Simulation summary

HSE06 hybrid DFT gives Sr2SnSbP in Cm a ΔE_mix vs. Cmc21 Sr2SnSb2 and Cmc21 Sr2SnP2 of 28.88 meV per atom.
DFT-LDA predicts that Sr4Sn2SbP3 in Cm (remark: doubtful: it includes the strain energy of another functional's geometry) has a ΔE_mix vs. Cmc21 Sr2SnSb2 and Cmc21 Sr2SnP2 of 12.29 meV per atom.